DFT results

Compound, Symmetry, Case, Theory, Remark, Result
adsorbate-free W(110), -, "Al atom (in C4H10AlO; bonded to O and C, and to 2 W of the surface) of the adsorbed product of the step AlMe2(OiPr) → AlMe(OiPr)* + Me*, adsorbed at an areal density of 0.88/nm²", r2SCAN ΔSCF on r2SCAN+rVV10 geometries, not checked against measurements; the product may have lower forms, "core-level Al 2p3/2 binding-energy shift (relative to Al bonded to O and 2 C in gaseous AlMe2(OiPr), after adding the adsorbate-free surface's work function) -1.85 eV; initial-state part of the Al 2p3/2 shift (relative to Al bonded to O and 2 C in gaseous AlMe2(OiPr), after adding the adsorbate-free surface's work function) 1.40 eV; final-state (screening) part of the Al 2p3/2 shift (relative to Al bonded to O and 2 C in gaseous AlMe2(OiPr), after adding the adsorbate-free surface's work function) -3.25 eV"
hydroxylated m-HfO₂(1̄11) slab carrying 2.3 terminal OH and 2.3 bridging OH groups per square nanometre, -, "reaction O-H* + O-AlMe2* → (O)2AlMe* + CH4 (later ligand exchange; following O-H* + AlMe3 → O-AlMe2* + CH4; the grafted Al is bonded to one O and one OH of the surface), in-plane supercell area of 1.31 nm²", rev-vdW-DF2//r2SCAN+rVV10, not checked against measurements, "ΔE_rxn (to separated products) 0.22 eV; E_rxn to the separated products, at the best site found 0.00 eV; reaction energy to the adsorbed products, before desorption 0.07 eV; gaseous product desorption energy 0.15 eV"
cubic rhodium aluminide, Pm3̄m, vanadium substitutional on Al, DFT-r2SCAN, not checked against measurements, solution energy of V relative to bulk V and bulk Al 1.68 eV
reaction Ru(CH3)Cp(CO)2* → Ru(CH3)Cp(CO)* + CO* on Ru(0001) precovered with 6.3 CH3 per nm², -, in-plane cell area 1.59 nm², harmonic transition-state theory on rev-vdW-DF2, "this method missed its lab check on clean surfaces' barriers; the layer rearranges into a higher form than its reference, and a lower one may exist; the search may have missed a lower arrangement of the layer; any barrier to entering the layer is left out; may be too fast, as any rise to the separated fragments isn't counted", "log₁₀ of the reaction probability per gas-surface collision at 300 °C, without blocking by the layer -0.2"
In at the Σ5 (310)[001] symmetric tilt grain boundary in fcc Rh, -, "substituting for Rh 2.9 Å from the boundary plane, one solute atom per 0.91 nm²", DFT-r2SCAN, this method missed its lab check, "dopant or impurity segregation energy, bulk Rh substitutional site as zero (negative if trapped) -0.05 eV"
α-cristobalite SiO₂(101) with a single-silanol density of 4.9 nm⁻², -, "band of the O-H stretch of weakly hydrogen-bonded OH bonded to Si (the higher in wavenumber of 2 such; 2 modes per cell) at the reacting site before the step O-H* + Hf(NEtMe)4 → O-Hf(NEtMe)3* + HNEtMe, in-plane cell area of 1.6 nm²", DFT-PBEsol, -, average length of the bonds undergoing the stretching vibration 0.979 Å
"In-Ga-Zn oxide (amorphous, 1:1:4 metal atomic ratio)", -, "In atom (bonded to 5 O at 2.06 to 2.24 Å), quenched structure 5, no defects", LAK on r2SCAN geometries, "such values missed their lab check, which had only other elements; a learned potential made the glass", ¹¹⁵In quadrupolar coupling constant C_Q -194 MHz
beta-gallia, -, "Ca substitutional on Ga, at the Ga site with 6 O neighbors (average distance 2.00 Å), spin moment 2 μB in the +1 charge state and 1 μB in the 0 charge state, with the 0 charge state in a metastable structure", DFT-HSE06, from an extrapolated curve; such values missed their lab check, "E_rel (q = +1, from the q = 0 geometry) 0.92 eV; electron–phonon coupling strength (Huang–Rhys factor) in charge state +1, from the geometry of charge state 0 25"
β-Si3N4(0001) with 6.0 NH2 and 6.0 NH per nm², -, "etch step (*N)2(*NH)Si(NH2) + HF(g) → (*N)(*NH)SiF(NH2) + *NH (HF breaking the Si-N back bond (to *N)), 1.50 nm² cell", rev-vdW-DF2//r2SCAN+rVV10, r2SCAN+rVV10 missed its lab check on barriers; a higher saddle may lie on the way, "reverse activation barrier, Ea,rev 1.07 eV"
O interstitial near the amorphous HfO₂/amorphous Al₂O₃ interface, -, "d = 4.9 Å from interface 1 into a-Al₂O₃, first shell: 2 Al / 1 O (charge 0), 3 Al (charge -2)", DFT-HSE06, one site in one model; shallow levels aren't counted; the defect moves or rebonds away from this site; its depth differs with its charge, stable charge state at the a-HfO₂ VBM 0.00 e; stable charge state at the CBM of amorphous HfO₂ -2 e
SiO₂ on Si₀.₇₅Ge₀.₂₅(110) biaxially strained to the Si lattice constant, -, O atom (bonded to 2 Si at 1.62 Å with an angle of 141°; 2.0 Å from the defect's centre; 1.8 Å into the amorphous SiO2 from the interface) at a Si dangling bond (backed by two O and one Si) with added F (charge 0; 1.7 Å into the amorphous SiO2 from the interface) in a stack, PBEsol ΔSCF on HSE06 geometries, atoms' shifts narrowly missed their lab check; one small model of the interface, "ΔBE(O 1s) vs. the interior mean of defect-free amorphous SiO₂ -0.44 eV; initial-state term of the O 1s XPS chemical shift, measured from the mean peak position within the amorphous SiO₂ layer of the model without the defect 0.13 eV; ΔBE(O 1s), final-state component, w.r.t. avg. BE inside defect-free a-SiO₂ -0.57 eV"
alpha-aluminium oxide, R3̄c, "pair made of a Mg substitutional on Al and a N substitutional on O, ground-state configuration in each charge state", DD-r2SCAN, not checked against measurements, "relaxation volume at charge +1, Fermi level at the top of the valence band 8.3 Å3; relaxation volume in charge state +1 with the Fermi level at the conduction band minimum 16.3 Å3"